Simulation summary

With LDA, we obtain for a neutral H interstitial in TaMoRh3Co3 [P-6m2] (24-atom cell) a net spin moment of the cell of 0.002 μB and a largest spin moment on one atom of 0.000 μB.
With HSE06, we obtain for H substituting for O (6-fold site) in BaMgO2 [P4/nmm] (1 in 16) (remark: doubtful) a net spin moment of the cell of 0.500 μB and a largest spin moment on one atom of 0.022 μB.
Calculations on a Zn-on-Ga substitution in InGaWO₆ [#113] (1 in 4) with PBEsol (remark: doubtful) yield a net spin moment of the cell of 0.126 μB and a largest spin moment on one atom of 0.012 μB.
With PBEsol, we obtain for an As-on-O substitution (site 2 of 4) in TiO₂(B) (1 in 24) (remark: doubtful: the cell isn't fully relaxed) a net spin moment of the cell of 1 μB and a largest spin moment on one atom of 0.190 μB.
With PBEsol+D3(BJ)+U, we obtain for a Ba-on-Rb substitution in ordered Cs₁.₅Rb₀.₅CuAs [#6] (1 in 4) (remark: doubtful) a net spin moment of the cell of 0.015 μB and a largest spin moment on one atom of 0.001 μB.
With mBJ, we obtain for a Cu-on-Ge substitution in GeS₂ [#122] (1 in 10) a net spin moment of the cell of 1 μB and a largest spin moment on one atom of 0.141 μB.
Calculations on a Re-on-Si substitution in Mg₂SiO₄ [#36] (1 in 6) with r2SCAN yield a net spin moment of the cell of 3 μB.
Calculations on a Ce-on-La substitution in infinite-layer LaNiO₂ (1 in 8) with PBEsol (remark: doubtful) yield a net spin moment of the cell of 0.233 μB.
Calculations on a C-on-N substitution (next to 3 Al and 1 In) in In₃Al₄N₇ [#44] (1 in 14) with r2SCAN yield a net spin moment of the cell of 1 μB and a largest spin moment on one atom of 0.423 μB.
With TASK, we obtain for an O-on-Cl substitution (site 3 of 3) in AtCl₃ [#36] (1 in 24) a net spin moment of the cell of 1.006 μB and a largest spin moment on one atom of 0.422 μB.
Calculations on a neutral K monovacancy (11-fold site) in K₇NbAs₄ [#31] (24-atom cell) with DD-RSH-CAM yield a net spin moment of the cell of 1 μB and a largest spin moment on one atom of 0.108 μB.
Calculations on a Eu-on-La substitution (site 1 of 2) in cubic La₂O₃ [#206] (1 in 16) with PBEsol yield a net spin moment of the cell of 6 μB and a largest spin moment on one atom of 6.066 μB.
With WC, we obtain for a neutral Ba vacancy (10-fold site) in Ba3VO5 [I4/mcm] (36-atom cell) a net spin moment of the cell of 1.971 μB and a largest spin moment on one atom of 0.807 μB.
Calculations on a neutral K monovacancy (6-fold site) in K₃TcC₄N₄O₂ [#2] (28-atom cell) with LDA yield a net spin moment of the cell of 1 μB and a largest spin moment on one atom of 0.377 μB.
With r²SCAN+rVV10, we obtain for a neutral Cs monovacancy in cubic CsCdCl₃ [#221] (35-atom cell) (remark: doubtful) a net spin moment of the cell of 0.327 μB and a largest spin moment on one atom of 0.014 μB.
Calculations on a Mn-on-Mg substitution in MgMoN₂ [#194] (25% Mn) with r²SCAN+SOC yield a net spin moment of the cell of 4.999 μB, a largest spin moment on one atom of 4.324 μB and a largest orbital moment on one atom, in size of 0.002 μB.
With rVV10, we obtain for a neutral Hf monovacancy in HfZrVS₆ [#146] (36-atom cell) a net spin moment of the cell of 0.000 μB and a largest spin moment on one atom of 0.000 μB.
Calculations on a Ta-on-Zn substitution in chalcopyrite ZnSnAs₂ (10% Ta) with LDA yield a net spin moment of the cell of 1.038 μB and a largest spin moment on one atom of 0.391 μB.
Calculations on a K-on-Sr substitution in cubic perovskite SrFeO₃ (1 in 8) with PBEsol (remark: doubtful) yield a net spin moment of the cell of 25.4 μB.
With BEEF-vdW, we obtain for F substituting for O (site 1 of 4) in CuZnP2O7 [C2] (1 in 28) a net spin moment of the cell of 3 μB.
With r²SCAN+rVV10, we obtain for a Pd-on-Sb substitution (site 2 of 2) in GeSb₂Te₄ [#160] (1 in 8) (remark: doubtful: the moment doesn't fit the electron count, so bands are partly filled on this k-mesh) a net spin moment of the cell of 1.222 μB and a largest spin moment on one atom of 0.417 μB.
Calculations on a Ge-on-Bi substitution in Mg₂BiPO₆ [#63] (1 in 4) with LDA yield a net spin moment of the cell of 1 μB and a largest spin moment on one atom of 0.329 μB.
Calculations on a Nb-on-Si substitution in Cu₂HgSiS₄ [#31] (1 in 4) with SOGGA11 yield a net spin moment of the cell of 0.926 μB and a largest spin moment on one atom of 0.441 μB.
With PBEsol+D3(BJ), we obtain for a Ga-on-Si substitution (next to 6 Ca and 3 Sr) in SrCaSi [#157] (1 in 9) (remark: doubtful) a net spin moment of the cell of 0.003 μB and a largest spin moment on one atom of 0.000 μB.